| Crystal | Symmetry | Case | Theory | Remark | Result |
|---|---|---|---|---|---|
| monoclinic InGaAl2BSb5 | Cm, monoclinic | - | r2SCAN | - | excess enthalpy over a mechanical mixture of Cm InGaAl3Sb5 and Cm InGaB3Sb5 37.30 meV/atom |
| monoclinic VReCoPt | P2/m, monoclinic | - | vdW-DF2 | - | calculated bandgap 0.00 eV |
| cubic NbFeCo4 | F-43m, cubic | neutral vacancy on the Nb sublattice, calculated in a cell of 24 atoms | PBEsol | - | near-Fermi-level density of states (DOS, window half-width ≈ 0.4 eV) 1.232 states/eV per atom; spin polarization around the Fermi energy -53.58 %; net spin magnetization integrated over the cell 30.38 μ_B; largest local spin magnetic moment μ_spin 2.753 μ_B |
| trigonal Cs3F2Cl (10-10) surface | P-3m1, trigonal | 11.4-Å-thick slab | PBEsol | - | CBM depth below vacuum 1.27 eV |
| monoclinic InGa2AlSe6 (001) surface | C2/c, monoclinic | 13.0-Å-thick slab | PBEsol | - | surface energy per unit area 0.29 J/m^2 |
| Zr3InB | Pm-3m | neutral Zr vacancy, 35-atom cell, from the pure elements | r2SCAN | - | formation energy 3.38 eV |
| YScIrNi | F-43m | (110) surface, 6.9 Å film | HISS | doubtful: it includes the strain energy of another functional's geometry | surface energy per unit area 1.46 J/m^2 |
| monoclinic Be2Ge2P3Sb | C2, monoclinic | - | PBEsol | - | K0 80 GPa |
| 1T-silicon ditelluride | - | - | r2SCAN+rVV10 | - | near-Fermi-level density of states (DOS, window half-width ≈ 0.4 eV) 0.389 states/eV per atom |
| monoclinic CoAg3Cu2 (100) surface | C2/m, monoclinic | 4.1-Å-thick slab | PBEsol | - | near-Fermi-level density of states (DOS, window half-width ≈ 0.2 eV) 0.844 states/eV per atom; spin polarization around the Fermi energy -60.84 %; largest local spin magnetic moment μ_spin 1.720 μ_B |
| TaGeSb | - | (100) film, about 7 Å thick (on the ordered crystal's own axes) | LDA | - | WF 4.66 eV |
| BaSr2Cu | R-3m | - | SevenNet-l3i5 (machine-learned potential) | - | formation energy 0.00 eV atom⁻¹ |
| brownmillerite dicalcium aluminate | - | Ag substitutional on Al (4-fold site), site fraction 1/8 | DD-RSH-CAM | - | calculated maximum bandgap in the neighbourhood of the Fermi energy 3.987 eV; calculated E_gap (HOMO-LUMO) 2.530 eV; net spin magnetization integrated over the cell 0.000 μ_B; largest local spin magnetic moment μ_spin 0.334 μ_B |
| orthorhombic BaSc2O4 | Cmcm, orthorhombic | F substitutional on O (next to 3 Sc), site fraction 1/24 | r2SCAN | - | a-axis length 3.263 Å; lattice parameter b 10.64 Å; lattice parameter c 10.90 Å; average of the 3 shortest interatomic distances from the doping site 2.281 Å; relative change in volume per atom 0.170 % |
| SrO2 | Cmcm | K substituting for Sr, 1 in 12 | r2SCAN+D3(BJ) | - | substitutional energy 4.08 eV |
| Heusler HfCu2Al | Fm-3m, cubic | neutral vacancy on the Cu sublattice, calculated in a cell of 32 atoms | GAM | - | near-Fermi-level density of states (DOS, window half-width ≈ 0.4 eV) 0.298 states/eV per atom |
| tetragonal Sc3HfCu2 (110) surface | P4/mmm, tetragonal | 9.0-Å-thick slab | vdW-DF3-opt1 | - | WF 3.60 eV |
| cubic ordered RuGe0.5Si0.5 (110) surface | Fm-3m, cubic | 6.3-Å-thick slab | HSEsol | - | WF 4.90 eV |
| trigonal K3Cl2I (11-20) surface | P-3m1, trigonal | 6.9-Å-thick slab | PBEsol | - | IP 5.20 eV |
| ZrTaW4 | P63mc | - | r2SCAN+SOC | - | near-Fermi-level density of states (DOS, window half-width ≈ 0.4 eV) 0.578 states/eV per atom |
| rhombohedral Ca2RhAl3 | R-3m, rhombohedral | - | PBEsol | - | near-Fermi-level density of states (DOS, window half-width ≈ 0.4 eV) 0.519 states/eV per atom |
| monoclinic MoGe11N16 | P2/m, monoclinic | - | r2SCAN | - | largest local spin magnetic moment μ_spin 1.237 μ_B |
| orthorhombic Ni6Co4CuAl | Imm2, orthorhombic | - | MACE-MPA-0 (machine-learned potential) | - | mean atomic volume 11.2 Å³/atom |
| Au7Ag3Sn2 | P2/m | Bi substituting for Sn, 1 in 4 | r2SCAN | - | a-axis length 3.985 Å; lattice parameter b 4.105 Å; lattice parameter c 14.90 Å; average of the 8 shortest interatomic distances from the doping site 2.963 Å; relative change in volume per atom 1.437 % |
| tetragonal Zr2Ti2CrN5 (110) surface | I4/mmm, tetragonal | 8.7-Å-thick slab | BLYP | - | net spin moment 0.30 μ_B/atom |
| orthorhombic Fr2CdTe2 | Ibam, orthorhombic | S substitutional on Te, site fraction 1/12 | DD-r2SCANH | - | calculated maximum bandgap in the neighbourhood of the Fermi energy 3.023 eV; calculated E_gap (HOMO-LUMO) 3.023 eV |
| Zr3IrRhAuZn3 | P3 | Ag substituting for Ir, 1 in 6 | PBEsol | - | substitutional energy 1.50 eV |
| MnFePd3Ni3 | P4mm | - | LDA | - | net spin moment 1.16 μ_B/atom |
| tetragonal Zr8MoWGe6 | I-42m, tetragonal | - | HSE06 | - | mean atomic volume 18.3 Å³/atom |
| IrCu3 | P63/mmc | (10-10) surface, 4.5 Å film | r2SCAN+D3(BJ) | - | calculated bandgap 0.00 eV |
| orthorhombic SrCaInN | Cmcm, orthorhombic | Pb substitutional on Ca, site fraction 1/8 | r2SCAN | - | near-Fermi-level density of states (DOS, window half-width ≈ 0.4 eV) 0.297 states/eV per atom |
| monoclinic Pd3Ag2Sn | C2/m, monoclinic | Pt substitutional on Pd (next to 6 Ag, 4 Pd and 2 Sn), site fraction 1/18 | LDA | - | near-Fermi-level density of states (DOS, window half-width ≈ 0.4 eV) 0.301 states/eV per atom |